Within PBEsol, monoclinic Pd6B [C2/c] is found to have a B_0 of 193 GPa.
monoclinic Pb3Fe10SnO20 [C2/m] was studied in r2SCAN+U, where its B_0 equals 89 GPa.